We ran HSE on a Sn–Zn defect pair (Sn_Si–Zn_Si) in diamond cubic silicon (Fd-3m) (charge -1, spin 1/2, about C3v symmetry, nucleus: Si with 4 Si at 2.35 to 2.36 Å, 7.67 Å from the atom with the most spin, mean of 3 alike) and found that its net spin on the atom (in its Voronoi cell) is 0.013 electrons, its net s spin on the atom (in its PAW sphere) is 0.001 electrons and its net p spin on the atom (in its PAW sphere) is 0.005 electrons.